| compound | symmetry | theory | calculated min. direct gap [eV] |
|---|---|---|---|
| BaZnO2 | R-3m | revPBE0 | 5.435 |